Calculated properties

[transition-state theory on HSE06-D3(BJ)//r²SCAN+rVV10] amorphous SiO2 with an OH coverage of 4.1 nm⁻², etch step (*O)2SiF(OH) + HCl(g) → (*O)2SiClF + H2O(g) (HCl replacing OH), bonded neighbors of one Si in the initial state: F (1.59 Å), O (1.59 Å), O (1.61 Å), O (1.63 Å), lateral cell area 1.45 nm² (remark: r2SCAN+rVV10 missed its lab check on barriers; one patch of a glass that a learned potential made; one site of one small amorphous model; the reference surface relaxed to a lower form; the surface is metastable, as it has a lower form): log10 of the rate constant of crossing the barrier in s⁻¹ (from the adsorbed state, 25 °C) = -4.3, log10 of the rate constant of crossing the barrier in s⁻¹ (from the adsorbed state, 250 °C) = 2.7, log10 of the rate constant of crossing the barrier in s⁻¹ (from the adsorbed state, 600 °C) = 6.4